DFT results

gaseous Ni(OH)(dmamp)⁺, doublet, cation of: (1-dimethylamino-2-methyl-2-propoxo)(hydroxo)nickel by ωB97M-V//ωB97X-D3(BJ) → ΔEel(doublet → quartet) 0.47 eV
gaseous CoCp(CO)(OH2)⁺, doublet, cation of: aqua(carbonyl)(cyclopentadienyl)cobalt by ωB97M-V//ωB97X-D3(BJ) → ΔEel(doublet → quartet) 0.31 eV